DFT results

r²SCAN run on Ba3CaO4 in Cmmm finished: ρ_calc = 5.514 g cm⁻³, average distance from each atom to its closest neighbor = 2.618 Å, lattice constant a = 7.615 Å, unit-cell edge length b = 10.73 Å, c = 3.805 Å, average nearest-neighbor distance at the 6-coordinate Ba site = 2.726 Å
r²SCAN run on LuYRu2Si2 in P4mm finished: ρ_calc = 7.727 g cm⁻³, average distance from each atom to its closest neighbor = 2.589 Å, lattice constant a = 4.189 Å, c = 6.395 Å, average nearest-neighbor distance at the 10-coordinate Lu site = 3.018 Å
r2SCAN+rVV10 run on Hf2S2SeTe in P3m1 finished: ρ_calc = 6.937 g cm⁻³, average distance from each atom to its closest neighbor = 2.640 Å, lattice constant a = 3.733 Å, c = 12.45 Å, average nearest-neighbor distance at the 6-coordinate Hf site = 2.659 Å
r²SCAN run on YAu2Zn3 in P6/mmm finished: ρ_calc = 10.51 g cm⁻³, average distance from each atom to its closest neighbor = 2.728 Å, lattice constant a = 5.290 Å, c = 4.428 Å, average nearest-neighbor distance at the 6-coordinate Au site = 2.690 Å
PBEsol run on Sc2Ru2Al in Immm finished: ρ_calc = 6.159 g cm⁻³, average distance from each atom to its closest neighbor = 2.590 Å, lattice constant a = 4.038 Å, unit-cell edge length b = 5.537 Å, c = 7.695 Å, average nearest-neighbor distance at the 10-coordinate Ru site = 2.747 Å
r²SCAN run on TiZnSi in Cmcm finished: ρ_calc = 5.247 g cm⁻³, average distance from each atom to its closest neighbor = 2.557 Å, lattice constant a = 3.661 Å, unit-cell edge length b = 13.77 Å, c = 3.550 Å, average nearest-neighbor distance at the 12-coordinate Zn site = 2.849 Å
r²SCAN run on Bi2TlO4F in C2/m finished: ρ_calc = 9.979 g cm⁻³, average distance from each atom to its closest neighbor = 2.309 Å, lattice constant a = 10.82 Å, unit-cell edge length b = 3.492 Å, c = 6.796 Å, conventional unit cell angle β = 113.9 °
PBEsol run on ordered CdSe0.5Te0.5 in R-3m finished: ρ_calc = 7.285 g cm⁻³, average distance from each atom to its closest neighbor = 2.882 Å, lattice constant a = 4.089 Å, c = 40.74 Å, average nearest-neighbor distance at the 6-coordinate Cd site = 2.910 Å